[RPBE] isolated Mo adatom on Ti(0001) under 3% biaxial compressive strain (remark: the same calculation in r2SCAN+rVV10 missed its lab check on metal adatoms; probably depends on the cell's size; functionals disagree on its spin; the clean slab's structure differs between functionals): adatom binding energy relative to the free atom (negative = bound) = -4.302 eV
[r2SCAN+rVV10] isolated copper adatom on the (111) surface of aluminum subjected to 1.5% tensile biaxial strain (remark: this method missed its lab check on metal adatoms): adatom binding energy relative to the free atom (negative = bound) = -3.141 eV